Computed values

Q: What does PBE give for Cs2InAlBr4Cl2 (space group I4/mmm) (remark: doubtful: the cell and its end members may not have kept one structure)?
A: The energy of mixing from Cs2InAlBr6 and Cs2InAlCl6 in the Fm-3m structure is 0.643 meV/atom.